Co substituting for Mg in Mg2Si (space group Fm-3m) (1 in 16) was studied in HSE03 (remark: doubtful), where its total spin magnetic moment of the cell equals 3 Bohr magnetons and its largest on-site spin moment equals 2.303 Bohr magnetons.

Within r2SCAN meta-GGA, Zr3Rh2PdAlIn2 (space group Amm2) is found to have a formation enthalpy of -0.81 eV/atom.

NiIrBaSi2 (space group I-4m2) was studied in GGA-PBEsol, where its formation enthalpy equals -0.65 eV/atom.

Within HSE06 hybrid DFT, Co substituting for Rh in Ir2RhGa4 (space group I4/mmm) (1 in 4) is found to have an electronic density of states near the Fermi level (within about 0.4 eV) of 0.313 states/eV per atom.

Cu_{Ni} in NiRu5 (space group R32) (1 out of 4) was studied in r2SCAN meta-GGA, where its unit-cell edge length a equals 4.617 Å, its c-axis lattice parameter equals 12.77 Å, its ⟨dNN⟩ (dopant site, 12-fold coordination) equals 2.657 Å and its per-atom volume change ΔV/V0 equals 0.356 %.

A (001) slab of FeF2 (ferrous fluoride) (≈10 Å thick, F → Cl substitution at the outermost F sites) was studied in r2SCAN meta-GGA (remark: doubtful: the result may owe much to the strain of another method's geometry), where its electron affinity χ equals 5.05 eV.

Within HSE06 hybrid DFT, the (101) surface of Nb4GaGe (space group P4/mcc) (4.0 Å film) is found to have an electronic density of states near the Fermi level (within about 0.2 eV) of 0.669 states/eV per atom.

Within mBEEF, Ti_{Cr} (site 2 of 2) in Cr4MgS8 (space group R-3m) (1 out of 8) is found to have an electronic density of states near the Fermi level (within about 0.4 eV) of 0.350 states/eV per atom, a spin polarization ratio near the Fermi energy of 76.06 %, a total spin magnetic moment of the cell of 18.05 Bohr magnetons and a largest on-site spin moment of 3.008 Bohr magnetons.

Within r2SCAN meta-GGA, neutral V_{In} in InMnHfS3 (space group Cmcm) (36-atom supercell, referenced to the pure elements) (remark: not the ground state) is found to have a formation enthalpy of -0.37 eV.

Within HSE06 hybrid DFT, the (001) surface of Mg2YPd (space group Cmcm) (8.2 Å film) is found to have a work function φ of 3.19 eV.

the PbGaIO6(11-20) surface (space group P312) (10.3 Å thick film) was studied in optPBE-vdW, where its electron affinity χ equals 5.18 eV.

the CuPtRhNb(100) surface (space group I-4m2) (3.9 Å thick film) was studied in DFT-LDA, where its electronic density of states near the Fermi level (within about 0.2 eV) equals 0.527 states/eV per atom.